DFT results

SiI3N(CH3)2 adsorbed on Si-terminated ZrSi2(021) (axes c < a < b) by detailed balance with unit sticking on rev-vdW-DF2 (remark: this method missed its lab check on binding energies; some starts fell apart, so it may be short-lived) -> log10 of the desorption rate constant in s⁻¹ at 200 °C 7.5, log10 of the desorption rate constant in s⁻¹ at 300 °C 9.3, log10 of the desorption rate constant in s⁻¹ at 400 °C 10.5
bare (110) face of molybdenum, H2 adsorbed on a full inhibitor layer of diethyl sulfide (bound by Et2S → C2H5S* + C2H5*; 2.6 per nm²), 1.54 nm² surface unit cell by RPBE//r²SCAN+rVV10 (remark: r2SCAN+rVV10 missed its lab check on layers' densities and losses; the reference surface relaxed to a lower form) -> molecular adsorption energy, E(surface + molecule) − E(surface) − E(molecule) -0.04 eV